Simulation summary

O_i in low-density a-InGaZnO₄ (ρ = 5.53 g/cm³), at a site where it rests at charge 0 as a peroxide ion, with O bonded to Zn at 2.05 Å, Zn at 2.05 Å, Zn at 2.35 Å, and O bonded to Zn at 2.14 Å, In at 2.20 Å, In at 2.26 Å | HISS (remark: a learned potential made the glass; not checked against measurements, and a related check on crystals missed; a single hole may be bound too weakly; one site in one model) | effective correlation energy U -0.42 eV